[DFT-PBEsol] HfSn3Ge2Si2O16 in P1: CBM effective mass = 0.58 m_0
[DFT-PBE] SbTaO4 in Pnna (remark: doubtful): CBM effective mass = 1.33 m_0